Calculated properties

GGA-PBE predicts that CoBiSb (P21/c) has a maximum local spin moment of 0.000 Bohr magnetons. GGA-PBEsol predicts that TiCrMoN3 (P3m1) (under 6 GPa) has a net spin moment of 0.33 μB/atom.